First-principles data

DFT (r2SCAN) predicts that intermetallic FeIr₄Al₅ (P4/mmm) has a calculated band-gap energy of 0.00 eV.

DFT (r2SCAN) predicts that brownmillerite Ca₂FeAlO₅ has a volume per atom of 12.0 Å^3/atom.

DFT (r2SCAN) predicts that YZrCo6B4 (Pmmm) has a bulk elastic modulus of 226 GPa.

r2SCAN+rVV10 gives Cd2ZnTe3 (Cc) an E_f of -0.52 eV per atom.

r2SCAN+rVV10 predicts that a (010)-oriented surface of Sc₅SiTe₅ (C2/m) has a vacuum work function of 4.08 eV.

hybrid DFT (HSE06) predicts that the lithium gold fluoride LiAu₄F₅ (I4) has a calculated Eg^dir of 0.34 eV.

DFT (r2SCAN) gives Nb4FeP (I422) a largest site-resolved magnetic moment of 1.84 Bohr magnetons, a saturation magnetic polarisation Js of 0.00 T, a Fermi-level spin polarization magnitude of 0.00 % and an energy by which FM order is favored over the best competing order of -47 meV per magnetic atom.

DFT (r2SCAN) gives a (10-12)-oriented surface of intermetallic YGa₂ (P6/mmm) an E_surf of 1.39 J m-2.

hybrid DFT (HSE06) predicts that the barium lutetium oxide Ba₃Lu₂O₆ (I4/mmm) has a calculated band-gap energy of 3.87 eV.

r2SCAN+rVV10 predicts that the strontium palladium arsenide SrPd₂As₂ (I4/mmm) has a D_calc of 7.63 g/cm3, an energy relative to competing phases of -4 meV per atom, a cohesive energy per atom of 4.24 eV per atom and a total DOS at the Fermi energy of 0.36 per eV per atom.

r2SCAN+U gives Li₂Cu₅Si₄O₁₄ (P-1) a bulk elastic modulus of 84 GPa.

DFT (r2SCAN) predicts that AgGaGeS₄ (P1) has a net spin moment of 0.00 μB/atom.

DFT (r2SCAN) predicts that Pr4Ga3Ge (Pmm2) has an E_f of -0.77 eV per atom.

r2SCAN+rVV10 gives intermetallic TmMgGa (P-62m) a shear modulus of 57.8 GPa and a Young's modulus (Y) of 136 GPa.

DFT (r2SCAN) gives 2H-BaNiO3 (P63/mmc) a net spin moment of 0.00 μB/atom.

AMSET (on r2SCAN's bands) predicts that the calcium bismuth oxide CaBi₂O₅ (Pbca) has a μn in the cell of 33.7 cm2/V·s and a μh in the photovoltaic cell of 1.3 cm2/V·s.

DFT (r2SCAN) predicts that ZnAlON (Pmc21) has a bulk elastic modulus of 172 GPa.

PBEsol+DMFT at 600 K, paramagnetic gives the gadolinium copper oxide Gd₃CuO₆ (P-1) a largest instantaneous local magnetic moment along one axis from DMFT of 0.80 Bohr magnetons, a largest long-lived local moment of the paramagnet along a single axis from dynamical mean-field theory of 0.02 Bohr magnetons and a paramagnetic DFT+DMFT gap of 1.26 eV.

r2SCAN+rVV10 predicts that Ga2GeTe (I-42d) has an E_f of -0.23 eV per atom.

PBEsol+U+V (U and V by linear response) predicts that the magnesium cobalt manganese oxide MgCo₂Mn₂O₈ (Imm2) (element: Co) has a highest PBEsol+U+V on-site magnetic moment of 2.83 Bohr magnetons.

spin-polarised G₀W₀@HSE06 gives CuVP₂S₆ (P1) an onset of empty d states above EC in HSE06-based G0W0 of 0.00 eV.

DFT (r2SCAN) gives the hafnium vanadium oxide HfVO₄ (P2/c) a D_calc of 7.92 g/cm3, an energy relative to competing phases of 25 meV per atom and a cohesive energy per atom of 6.93 eV per atom.

DFT (r2SCAN) predicts that orthorhombic Ba2SiO4 (Pnma) has a bulk elastic modulus of 80 GPa.

the RPA on the volume (on r2SCAN's orbitals) predicts that intermetallic LaAg₂Al₃ (P6/mmm) has a V_RPA of 19.74 Å^3/atom.

hybrid DFT (HSE06) gives Al7BN8 (Cm) a calculated band-gap energy of 5.08 eV.

DFT (r2SCAN) predicts that the scandium nickel germanide Sc₂Ni₃Ge₅ (Cmc2₁) has a D_calc of 6.91 g/cm3, an energy relative to competing phases of 55 meV per atom, a cohesive energy per atom of 4.66 eV per atom and a total DOS at the Fermi energy of 0.34 per eV per atom.

DFT (r2SCAN) gives Ti2Ni-type Hf₂Rh a net spin moment of 0.00 μB/atom.

DFT (r2SCAN) predicts that the lanthanum aluminum silicide LaAlSi₂ (P-3m1) has a bulk elastic modulus of 79 GPa.

DFT (r2SCAN) gives a (211)-oriented surface of calcium indium nitride Ca₃InN (Pm-3m) an E_surf of 0.84 J m-2.

DFT (r2SCAN) gives AsPO5 (P212121) a shear modulus of 76 GPa and a Young's modulus (Y) of 189 GPa.

r2SCAN+rVV10 predicts that LiSi₂N₃ (Cmc2₁) has a D_calc of 3.02 g/cm3, an energy relative to competing phases of -110 meV per atom and a cohesive energy per atom of 5.65 eV per atom.

hybrid DFT (HSE06) gives Na₂Zn₂Si₂O₇ (Ama2) a calculated Eg^dir of 5.61 eV.